First-principles data

When Ge1 Ti1 W1 in P-62m ((11-20) biaxial strain, ε = -1%) is calculated with MACE-MPA-0 (machine-learned potential), the energy difference ΔE with respect to the unstrained lattice is 2.879 meV/atom and the direction-averaged in-plane stress σ_ip (positive for tension) is -2.965 GPa.

When In1 N6 Sc5 in C2/m (+1.6% biaxial strain parallel to (001), zero out-of-plane strain) is calculated with PBE, the energy difference ΔE with respect to the unstrained lattice is 7.935 meV/atom and the direction-averaged in-plane stress σ_ip (positive for tension) is 6.724 GPa.

When chalcopyrite copper indium diselenide in I-42d ((001) biaxial strain, ε = +0.75%) is calculated with r2SCAN, the energy difference ΔE with respect to the unstrained lattice is 0.530 meV/atom and the direction-averaged in-plane stress σ_ip (positive for tension) is 0.457 GPa.

When Al1 In1 O3 in Cm ((010) biaxial strain, ε = +0.8%) is calculated with PBEsol, the energy difference ΔE with respect to the unstrained lattice is 1.276 meV/atom and the direction-averaged in-plane stress σ_ip (positive for tension) is 2.627 GPa.

When In3 S1 Se2 in Cm ((001) biaxial strain, ε = -1.5%) is calculated with SevenNet-0+D3(BJ) (machine-learned potential), the energy difference ΔE with respect to the unstrained lattice is 3.858 meV/atom and the direction-averaged in-plane stress σ_ip (positive for tension) is -1.497 GPa.

When Ge1 Si1 in P-6m2 (-0.8% [11-20] uniaxial strain) is calculated with Tersoff (force field), the energy difference ΔE with respect to the unstrained lattice is 0.605 meV/atom and the tension-positive uniaxial stress is -1.134 GPa.

We ran r2SCAN on Hf3Nb5C2N6 in Amm2 (+1% biaxial strain in the (001) plane) (remark: doubtful) and found that its energy difference ΔE with respect to the unstrained lattice is 3.754 meV/atom.

When Cr1 N2 Nb1 in P4/mmm (+0.8% [001] uniaxial strain) is calculated with MACE-MPA-0 (machine-learned potential), the energy difference ΔE with respect to the unstrained lattice is 0.769 meV/atom and the tension-positive uniaxial stress is 3.018 GPa.

When MgZn2O3 in I-4m2 (-2.4% biaxial strain in the (001) plane) is calculated with PBEsol, the energy difference ΔE with respect to the unstrained lattice is 4.543 meV/atom and the direction-averaged in-plane stress σ_ip (positive for tension) is -2.639 GPa.

When B1 N2 Sc1 in Cm ((100) biaxial strain, ε = +2.4%) is calculated with MACE-MPA-0 (machine-learned potential), the energy difference ΔE with respect to the unstrained lattice is 13.33 meV/atom and the direction-averaged in-plane stress σ_ip (positive for tension) is 7.466 GPa.

When an isolated sheet of palladium ditelluride (PdTe₂) (biaxial strain ε_∥ = +2%) is calculated with MACE-MPA-0 (machine-learned potential), the energy difference ΔE with respect to the unstrained lattice is 5.930 meV/atom and the mean in-plane stress (σ_xx + σ_yy)/2 (negative in compression) is 0.701 N/m.

We ran PBE on ZB gallium arsenide (+1.5% biaxial strain parallel to (110), zero out-of-plane strain) and found that its energy difference ΔE with respect to the unstrained lattice is 4.394 meV/atom and its direction-averaged in-plane stress σ_ip (positive for tension) is 2.049 GPa.